First-principles data

C₄NbTa₂V (space group Pmm2, No. 25), -0.75% uniaxial strain along [100]
functional: r2SCAN+rVV10
remark: doubtful: the average over energy may be far from the value at the Fermi level itself, and can even change the other way
DOS within ~0.2 eV of EF: 0.396 states/eV per atom

Pt₃Se₄Te₂ (space group P3m1, No. 156)
functional: LDA (VWN)
DOS within ~0.2 eV of EF: 0.348 states/eV per atom

Hf3Ge2 (space group P4/mbm), -3% biaxial strain in the (110) plane
functional: GGA-PBE
DOS within ~0.2 eV of EF: 0.671 states/eV per atom

Ag₂Ni₃Sn₂ (space group C2/m, No. 12), +1.5% uniaxial strain along [010], other dimensions held
functional: GGA-PBE
DOS within ~0.2 eV of EF: 0.648 states/eV per atom
strain energy: 1.378 meV atom⁻¹
uniaxial stress σ (positive in tension): 1.704 GPa

Mn2VSbSe5, sheet
functional: GGA-PBEsol
DOS within ~0.2 eV of EF: 0.524 states/eV per atom
degree of spin polarisation around EF: 56.76 %
largest local spin magnetic moment μ_spin: 4.123 μ_B

HgMnS₂ (space group P3m1, No. 156)
functional: GGA-PBE
remark: not the ground state; doubtful
DOS within ~0.2 eV of EF: 0.030 states/eV per atom
degree of spin polarisation around EF: 7.59 %

Ag₂AlCo (space group P3m1, No. 156)
functional: TPSS
DOS within ~0.2 eV of EF: 0.539 states/eV per atom
average Fermi velocity: 4.491 10⁵ m/s
degree of spin polarisation around EF: -32.98 %

Ni₃PtSi₄ (space group R3, No. 146), -4.5% biaxial strain in the (0001) plane
functional: r²SCAN
DOS within ~0.2 eV of EF: 0.403 states/eV per atom

As₂Pd₂Sr (space group I4/mmm, No. 139), +3% biaxial strain in the (001) plane
functional: r²SCAN
remark: doubtful: the k-mesh, or the interpolation on it, may be too coarse
DOS within ~0.2 eV of EF: 0.394 states/eV per atom

IrPt (space group R3̄m, No. 166), on the lattice of PtCu
functional: DFT-LDA
DOS within ~0.2 eV of EF: 1.102 states/eV per atom
average Fermi velocity: 5.717 10⁵ m/s

BC₂Zr₃ (space group I4/mmm, No. 139), at 16 GPa
functional: PW91
DOS within ~0.2 eV of EF: 0.265 states/eV per atom

Co (space group I4/mmm, No. 139)
functional: r2SCAN+rVV10
remark: doubtful: it relaxed to a cell whose proportions differ from the given one's by over 8%
DOS within ~0.2 eV of EF: 0.959 states/eV per atom
average Fermi velocity: 4.908 10⁵ m/s
degree of spin polarisation around EF: -72.21 %
GH: 104.4 GPa
aggregate Young's modulus Y (VRH): 269.5 GPa
largest local spin magnetic moment μ_spin: 1.987 μ_B
experiment: Co (P63/mmc): shear modulus = 78.5 GPa (298 K); Co (hcp, P63/mmc): Young's modulus = 207 GPa (average); Co (phase not stated): ordered moment = 1.71 μB (for Co, net of 3d and 4s parts, neutron diffraction)

AgIn2Au (space group Cmmm)
functional: GGA-PBE
remark: doubtful
DOS within ~0.2 eV of EF: 0.261 states/eV per atom
average Fermi velocity: 11.23 10⁵ m/s

S₅TaV (space group I4mm, No. 107), at 1.5 GPa
functional: GGA-PBE
DOS within ~0.2 eV of EF: 0.557 states/eV per atom

PtS₂Se₂Ti (space group P3̄m1, No. 164), +3% biaxial strain in the (0001) plane
functional: rev-vdW-DF2
remark: doubtful
DOS within ~0.2 eV of EF: 0.363 states/eV per atom

Hg₂MgO₅Zn₂ (space group C2/m, No. 12)
functional: PW91
DOS within ~0.2 eV of EF: 0.104 states/eV per atom

Ba₂BiNbO₆ (space group P4/mmm, No. 123), at 16 GPa
functional: PW91
remark: doubtful
DOS within ~0.2 eV of EF: 0.131 states/eV per atom

CdCoTe₂ (space group R3m, No. 160)
functional: GGA-PBEsol
remark: not the ground state
DOS within ~0.2 eV of EF: 0.761 states/eV per atom
average Fermi velocity: 3.152 10⁵ m/s
degree of spin polarisation around EF: -22.33 %
largest local spin magnetic moment μ_spin: 1.371 μ_B

Ti2CrN3 (space group P-3m1), on the lattice of Ti2MoN3
functional: r²SCAN
DOS within ~0.2 eV of EF: 0.388 states/eV per atom
degree of spin polarisation around EF: -6.91 %
largest local spin magnetic moment μ_spin: 2.655 μ_B

HfSe₂TaTe₂, sheet
functional: GGA-PBEsol
DOS within ~0.2 eV of EF: 0.474 states/eV per atom

NbSe₃TeTi (space group P3m1, No. 156)
functional: r²SCAN
remark: doubtful: the average over energy may be far from the value at the Fermi level itself, and can even change the other way
DOS within ~0.2 eV of EF: 0.802 states/eV per atom

BaBiPt (space group P6̄m2, No. 187), at 2 GPa
functional: GGA-PBEsol
DOS within ~0.2 eV of EF: 0.641 states/eV per atom
average Fermi velocity: 4.138 10⁵ m/s

LiIrGa2 (space group Fm-3m), +3% biaxial strain in the (001) plane
functional: rSCAN
DOS within ~0.2 eV of EF: 0.363 states/eV per atom
average Fermi velocity: 8.462 10⁵ m/s

NbTi (space group Pm3̄m, No. 221)
functional: DFT-LDA
DOS within ~0.2 eV of EF: 1.826 states/eV per atom
average Fermi velocity: 4.063 10⁵ m/s